Calculated properties

CsIrTe2 (P63/mmc)
functional: DFT (r2SCAN)
E$_f$: -0.62 eV atom⁻¹

TaRuAl (I4mm)
functional: DFT (LDA)
average volume per atom: 14.7 Å^3/atom